Simulation summary

- interfacial Te at coincident Cu(111)/Ru(0001), most stable site, one solute atom per 0.72 nm², matched at 13:12 surface cells, rotated by 16.1°, Ru strained by -2.7% and -2.7%: r2SCAN (remark: an idealized interface, with no sites tried inside the Ru) shortest Te-Cu distance from the solute 2.52 Å, shortest Te-Ru distance from the solute 2.60 Å, Bader charge of the Te solute -0.06 e, Voronoi volume of the Te solute 13.6 Å³